According to r²SCAN, Ba₂CuGa₂ (C2/m, No. 12) has a wavelength of the dip in R(λ) of 570 nm and a reflectance at the dip minimum of 45 %.
At the r²SCAN level, Ca₅Ir₂Zn₅ (C2/m, No. 12) shows a wavelength of the dip in R(λ) of 430 nm and a reflectance at the dip minimum of 47 %.